## Pb2CdO2Br2 (C2/m)
r2SCAN+rVV10 results
density: 7.46 g/cm³
formation energy with respect to competing phases: -30 meV atom⁻¹
cohesive energy (E_coh): 3.58 eV/atom

## Sr2CuO2Cl (R-3m)
r2SCAN results
density: 3.99 g/cm³
formation energy with respect to competing phases: 0 meV atom⁻¹
cohesive energy (E_coh): 4.78 eV/atom